Computed values

* Na2CuClBr2 (P3m1): DFT-PBE volume per atom 23 Å³ per atom